Computed values

r²SCAN run on Nb4V2Si5 (Ibam, No. 72), (0 1 0) face finished: surface energy = 2.1 J m-2
r²SCAN run on Ba2Ti6O13 (C2/m), (401) surface finished: surface energy = 0.9 J m-2
r²SCAN run on parakeldyshite (Na2ZrSi2O7), (1 2 1) face finished: surface energy = 1.1 J m-2
r²SCAN+rVV10 run on Y6Al2N (Fm-3m, No. 225), (1 1 0) face (remark: perhaps lowered by a distortion) finished: surface energy = 1.4 J m-2